Computed values

- TaH (tantalum monohydride) [Cccm]: r2SCAN meta-GGA atomic volume 10.2 Å^3/atom
- Ba2HoCu3O6 [P4/mmm]: r2SCAN meta-GGA atomic volume 14.6 Å^3/atom